Calculations on Cs3RbCu2P2 (Pm) (-1.2% biaxial strain in the (100) plane) with PBEsol yield an energy relative to the unstrained cell of 0.476 meV/atom and a mean in-plane stress, positive in tension of -0.189 GPa.

With vdW-DF2, we obtain for InGaB2N4 (I-42m) (-0.8% biaxial strain in the (110) plane) an energy relative to the unstrained cell of 1.941 meV/atom and a mean in-plane stress, positive in tension of -3.765 GPa.

With PET-OMAD-S (machine-learned potential), we obtain for Cs2AgAs (Cmcm) (+1.5% biaxial strain in the (001) plane) an energy relative to the unstrained cell of 1.584 meV/atom and a mean in-plane stress, positive in tension of 0.494 GPa.

With r2SCAN, we obtain for TeO3 (R-3c) (+1% uniaxial strain along [0001]) an energy relative to the unstrained cell of 0.788 meV/atom and a uniaxial stress, positive in tension of 2.212 GPa.

With r2SCAN, we obtain for InAlMo2O8 (P-3m1) (+1% biaxial strain in the (0001) plane, other dimensions held) an energy relative to the unstrained cell of 1.990 meV/atom and a mean in-plane stress, positive in tension of 1.936 GPa.

With PET-MAD-S 1.6 (machine-learned potential), we obtain for rhombohedral LaAlO3 (R-3c) (+1.5% shear strain between [1-100] and [11-20]) an energy relative to the unstrained cell of 0.947 meV/atom and a shear stress of 1.935 GPa.

With PET-OMAD-S (machine-learned potential), we obtain for Cs2SrCdCl6 (Fm-3m) (-1.6% biaxial strain in the (110) plane) an energy relative to the unstrained cell of 2.322 meV/atom and a mean in-plane stress, positive in tension of -0.755 GPa.

Calculations on Ba2LaTaO6 (C2/m) (-3% biaxial strain in the (001) plane) with PET-OMAD-S (machine-learned potential) yield an energy relative to the unstrained cell of 12.44 meV/atom and a mean in-plane stress, positive in tension of -4.461 GPa.

With PBEsol, we obtain for ordered RbCl0.25Br0.75 (Pm-3m) (+2.4% uniaxial strain along [110]) an energy relative to the unstrained cell of 0.959 meV/atom and a uniaxial stress, positive in tension of 0.333 GPa.

With PBEsol, we obtain for Cd4HgSSe4 (R3m) (+1.6% biaxial strain in the (0001) plane) an energy relative to the unstrained cell of 3.800 meV/atom and a mean in-plane stress, positive in tension of 1.371 GPa.

With r2SCAN, we obtain for RbYS2 (P63/mmc) (+2.25% biaxial strain in the (10-10) plane) an energy relative to the unstrained cell of 7.789 meV/atom and a mean in-plane stress, positive in tension of 1.961 GPa.

With non-SCC DFTB (tight binding), we obtain for coesite (SiO2) (+1% biaxial strain in the (010) plane, other dimensions held) an energy relative to the unstrained cell of 2.072 meV/atom and a mean in-plane stress, positive in tension of 3.046 GPa.

Calculations on orthorhombic CsPbBr3 (Pnma) (-0.8% uniaxial strain along [001]) with PBEsol yield an energy relative to the unstrained cell of 0.130 meV/atom and a uniaxial stress, positive in tension of -0.144 GPa.

Calculations on CdInGaSe2Te2 (C2) (-1.2% uniaxial strain along [001]) with PBEsol yield an energy relative to the unstrained cell of 0.381 meV/atom and a uniaxial stress, positive in tension of -0.334 GPa.

With rVV10, we obtain for W2SnS3Se3 (Cm) (+1.6% biaxial strain in the (001) plane, other dimensions held) an energy relative to the unstrained cell of 3.500 meV/atom and a mean in-plane stress, positive in tension of 1.493 GPa.

Calculations on BSi2As (I-42d) (+1.5% biaxial strain in the (001) plane, other dimensions held) with PBEsol yield an energy relative to the unstrained cell of 5.816 meV/atom and a mean in-plane stress, positive in tension of 3.760 GPa.